Calculated properties

Calculations on silver(II) hexafluoroantimonate(100) (P-1, triclinic) (F-terminated, with 2 F beneath) with r²SCAN+rVV10 yield a calculated gap at face of 1.14 eV.
With DFT (r2SCAN), we obtain for double perovskite barium indium tantalate(110) (terminated by 2 O, with Ba2InTaO2 beneath) a calculated gap at face of 1.91 eV.
Calculations on SnS2O6F2(100) (P21/c, monoclinic) (terminated by O (out of SnO), with Sn (out of SnO) and O beneath) with r²SCAN+rVV10 yield a calculated gap at face of 4.65 eV.
Calculations on monoclinic wolframite-type copper(II) tungstate(011) (O-terminated, with Cu beneath) with DFT (r2SCAN) yield a calculated gap at face of 0.53 eV.
Calculations on zinc silicate-II(001) (terminated by 2 O, with half a layer of Zn and Si beneath) with DFT (r2SCAN) yield a calculated gap at face of 2.59 eV.
Calculations on AlVW2O8(111) (P2/c, monoclinic) (terminated by 2 O, with 2 O and 2 O beneath) with r²SCAN+U yield a calculated gap at face of 0.69 eV.
Calculations on monoclinic praseodymium aluminum borate(11-1) (terminated by 2 O, with O, Al, O and B3O2 beneath) with DFT (r2SCAN) (remark: 4f levels left out) yield a calculated gap at face of 5.00 eV.
Calculations on dibarium silicide(100) (Pnma, orthorhombic) (Ba-terminated, with Ba and 2 Si beneath) with DFT (r2SCAN) (remark: The ionisation energy lies outside the usual range, so it may be wrong) yield a calculated gap at face of 0.16 eV.
Calculations on the (001) surface of CaY2S4 (Pnma) (ending in S over Y) with DFT (r2SCAN) yield a calculated gap at face of 1.93 eV.
Calculations on calcium zinc phosphate(010) (P-1, triclinic) (O-terminated, with Zn beneath) with DFT (r2SCAN) yield a calculated gap at face of 4.17 eV.
With r²SCAN+rVV10, we obtain for C7H9Cl4Hg2NO(010) (P-1, triclinic) (Hg-terminated, with Cl beneath) a calculated gap at face of 3.28 eV.
Calculations on the (110) surface of RbY3F10 (Fm-3m) (ending in F (out of 5 F) over 2 F, 2 Y, 4 F (out of 5 F) and Rb2Y2F6) with DFT (r2SCAN) yield a calculated gap at face of 6.81 eV.